First-principles data

[Fe(C3H2O4)2(H2O)2]2− in water (octahedral, quintet, ligand bound by 4 carboxyl O; ligand, in any protonation state: malonate) was studied in B3LYP-D4/C-PCM with no outer waters, where its min. Fe–O bond length (ligand carboxyl O) equals 2.071 Å, its maximum bond length d(Fe–O) to the ligand's carboxyl oxygen equals 2.139 Å and its Fe–O distance to the aqua ligand equals 2.240 Å.